Crystal  Space group  Theory  Result
Pr$_2$NiCoO$_6$  R$\bar{3}$  DFT-r2SCAN  G 80 GPa; E 210 GPa
Mn$_5$Fe$_2$S$_8$  I$\bar{4}$m2  DFT-r2SCAN  atomic volume 21.1 A^3/atom
Na$_5$Al$_2$OsO$_8$  C2/m  DFT-r2SCAN  formation energy per atom -2.10 eV per atom
MgZrNb$_2$S$_6$  Cm  DFT-r2SCAN  formation energy per atom -1.48 eV per atom
RbPaSe$_3$  Pm$\bar{3}$m  r2SCAN+rVV10  mass density 5.61 g cm⁻³; formation energy ΔE$_{cp}$ relative to the most competing phases -17 meV atom⁻¹; cohesive energy 4.74 eV per atom
KCrS2  R-3m  r2SCAN+rVV10  formation energy per atom -1.28 eV per atom
LuMgRhSn  F$\bar{4}$3m  DFT-PBE  atomic volume 19.1 A^3/atom
MnPd$_2$F$_6$  P2$_1$  r2SCAN+U  atomic volume 13.7 A^3/atom